DFT results

When orthorhombic BeSiP₂ (Pna2₁, #33) is calculated with r²SCAN, the ρ is 2.46 g/cm^3, the E_hull (compound itself excluded from the hull) is 13 meV atom⁻¹ and the atomisation energy per atom is 4.25 eV atom⁻¹.

We ran r²SCAN on NaCdInI2Br2 (Pnma) and found that its ρ is 4.70 g/cm^3, its E_hull (compound itself excluded from the hull) is 30 meV atom⁻¹ and its atomisation energy per atom is 2.41 eV atom⁻¹.

When monoclinic GeTa₂O₆ (C2/c, #15) is calculated with r2SCAN+rVV10, the ρ is 7.74 g/cm^3, the E_hull (compound itself excluded from the hull) is 39 meV atom⁻¹ and the atomisation energy per atom is 6.92 eV atom⁻¹.

We ran r2SCAN+rVV10 on trigonal BiAl₃Te₆ (P-31m, #162) and found that its ρ is 5.28 g/cm^3, its E_hull (compound itself excluded from the hull) is 53 meV atom⁻¹ and its atomisation energy per atom is 3.29 eV atom⁻¹.

When orthorhombic gadolinium zirconate (Amm2, #38) is calculated with r²SCAN, the ρ is 6.93 g/cm^3, the E_hull (compound itself excluded from the hull) is 22 meV atom⁻¹ and the atomisation energy per atom is 7.32 eV atom⁻¹.

When tetragonal Hf₂ZrC₂N (P4/nmm, #129) is calculated with r²SCAN, the ρ is 10.88 g/cm^3, the E_hull (compound itself excluded from the hull) is 17 meV atom⁻¹, the atomisation energy per atom is 7.80 eV atom⁻¹ and the DOS(EF) is 0.21 per eV per atom.

When hexagonal Ta₇MoN₈ (P-6m2, #187) is calculated with r²SCAN, the ρ is 14.33 g/cm^3, the E_hull (compound itself excluded from the hull) is 31 meV atom⁻¹, the atomisation energy per atom is 7.45 eV atom⁻¹ and the DOS(EF) is 0.13 per eV per atom.

When NaY2Se3 (P63/mmc) is calculated with r²SCAN, the ρ is 4.80 g/cm^3, the E_hull (compound itself excluded from the hull) is 23 meV atom⁻¹, the atomisation energy per atom is 4.80 eV atom⁻¹ and the DOS(EF) is 0.24 per eV per atom.

We ran r2SCAN+U on triclinic Mg₃W₂O₁₀ (P-1, #2) and found that its ρ is 5.89 g/cm^3, its E_hull (compound itself excluded from the hull) is 74 meV atom⁻¹ and its DOS(EF) is 0.13 per eV per atom.

When VRu2Os3 (P-62m) is calculated with r²SCAN, the ρ is 16.62 g/cm^3, the E_hull (compound itself excluded from the hull) is 55 meV atom⁻¹, the atomisation energy per atom is 7.01 eV atom⁻¹ and the DOS(EF) is 1.02 per eV per atom.

We ran r2SCAN+D4 on rhombohedral Ta₇Nb₆Te₂₆ (R-3c, #167) and found that its ρ is 7.58 g/cm^3 and its DOS(EF) is 0.287 per eV per atom.

We ran r²SCAN on hexagonal Pt₃Cu₄Zn (P6₃/mmc, #194) and found that its ρ is 14.03 g/cm^3, its E_hull (compound itself excluded from the hull) is 78 meV atom⁻¹, its atomisation energy per atom is 4.46 eV atom⁻¹ and its DOS(EF) is 0.39 per eV per atom.

We ran r²SCAN on rhombohedral calcium stannate (R-3, #148) and found that its ρ is 5.14 g/cm^3, its E_hull (compound itself excluded from the hull) is 12 meV atom⁻¹ and its atomisation energy per atom is 5.23 eV atom⁻¹. Experiment gives CaSnO3 (perovskite type, Pnma) a density of 5.572 g/cm³ (X-ray cell volume).

When monoclinic NiPd (C2/m, #12) is calculated with r²SCAN, the ρ is 10.53 g/cm^3, the atomisation energy per atom is 4.34 eV atom⁻¹ and the DOS(EF) is 0.74 per eV per atom.

We ran r²SCAN on orthorhombic GeRuO₄ (Cmmm, #65) and found that its ρ is 6.57 g/cm^3, its E_hull (compound itself excluded from the hull) is 61 meV atom⁻¹ and its atomisation energy per atom is 5.03 eV atom⁻¹.

We ran r²SCAN on orthorhombic CuAl₃Si₂O₁₀ (Pca2₁, #29) (no spin) and found that its ρ is 3.48 g/cm^3 and its atomisation energy per atom is 5.99 eV atom⁻¹.

When monoclinic Mg₇Mo₈O₃₀(O₂) (C2, #5) is calculated with r2SCAN+U, the ρ is 3.73 g/cm^3 and the E_hull (compound itself excluded from the hull) is 47 meV atom⁻¹.

When monoclinic LiGdHg₁₀Se₄S₈ (Pc, #7) is calculated with r2SCAN+rVV10, the ρ is 7.15 g/cm^3, the E_hull (compound itself excluded from the hull) is 90 meV atom⁻¹ and the atomisation energy per atom is 2.49 eV atom⁻¹.

When orthorhombic ordered Hf₁.₅Ti₀.₅ON₂ (Ibca, #73) is calculated with r²SCAN, the ρ is 9.21 g/cm^3, the E_hull (compound itself excluded from the hull) is 83 meV atom⁻¹ and the atomisation energy per atom is 7.21 eV atom⁻¹.

When ScPdSn (F-43m) is calculated with LDA, the ρ is 7.31 g/cm^3, the E_hull (compound itself excluded from the hull) is 58 meV atom⁻¹ and the DOS(EF) is 1.00 per eV per atom.

When trigonal Ce₂₀BiO₄₂ (P-3, #147) is calculated with r²SCAN, the ρ is 7.24 g/cm^3, the E_hull (compound itself excluded from the hull) is 15 meV atom⁻¹ and the atomisation energy per atom is 6.77 eV atom⁻¹.

When TiB4O2N4 (P-1) is calculated with r²SCAN, the ρ is 2.61 g/cm^3, the E_hull (compound itself excluded from the hull) is 37 meV atom⁻¹ and the atomisation energy per atom is 6.81 eV atom⁻¹.

We ran r²SCAN on rhombohedral Zr₅CN₄ (R-3m, #166) and found that its ρ is 7.09 g/cm^3, its E_hull (compound itself excluded from the hull) is 16 meV atom⁻¹, its atomisation energy per atom is 7.29 eV atom⁻¹ and its DOS(EF) is 0.29 per eV per atom.

When rhombohedral Li₃Ta₈Ir₈Ga₃Sn₅ (R3m, #160) is calculated with r²SCAN, the ρ is 13.48 g/cm^3, the E_hull (compound itself excluded from the hull) is 16 meV atom⁻¹ and the atomisation energy per atom is 6.18 eV atom⁻¹.

We ran r²SCAN on tetragonal Ni₃Ir₂Cu₂Pb (P4/nmm, #129) and found that its ρ is 12.70 g/cm^3, its E_hull (compound itself excluded from the hull) is 114 meV atom⁻¹, its atomisation energy per atom is 4.75 eV atom⁻¹ and its DOS(EF) is 0.84 per eV per atom.

We ran PBEsol on tetragonal Au₆PbSn (P4/nmm, #129) and found that its ρ is 15.87 g/cm^3, its E_hull (compound itself excluded from the hull) is 72 meV atom⁻¹ and its DOS(EF) is 0.47 per eV per atom.

We ran r²SCAN on tetragonal Be₂BPN₄ (I-4, #82) and found that its ρ is 3.33 g/cm^3, its E_hull (compound itself excluded from the hull) is 30 meV atom⁻¹ and its atomisation energy per atom is 5.73 eV atom⁻¹.

When PdCu2Zn5 (I4/mmm) is calculated with r²SCAN, the ρ is 8.84 g/cm^3, the E_hull (compound itself excluded from the hull) is 15 meV atom⁻¹, the atomisation energy per atom is 2.64 eV atom⁻¹ and the DOS(EF) is 0.26 per eV per atom.

When Zr2ZnGa5 (I4/mmm) is calculated with r²SCAN, the ρ is 7.37 g/cm^3, the E_hull (compound itself excluded from the hull) is 5 meV atom⁻¹, the atomisation energy per atom is 3.90 eV atom⁻¹ and the DOS(EF) is 0.22 per eV per atom.

We ran r2SCAN+rVV10 on triclinic K₁₆Mg₁₅AlTe₁₆SCl₁₅ (P1, #1) and found that its ρ is 3.15 g/cm^3, its E_hull (compound itself excluded from the hull) is 25 meV atom⁻¹ and its atomisation energy per atom is 3.30 eV atom⁻¹.

When Rb3BiSe3 (R3m) is calculated with r2SCAN+rVV10, the ρ is 4.58 g/cm^3, the E_hull (compound itself excluded from the hull) is 75 meV atom⁻¹ and the atomisation energy per atom is 2.92 eV atom⁻¹.

When tetragonal Be₂AsBr (I-42d, #122) is calculated with r²SCAN, the ρ is 3.83 g/cm^3, the E_hull (compound itself excluded from the hull) is 121 meV atom⁻¹ and the atomisation energy per atom is 3.38 eV atom⁻¹.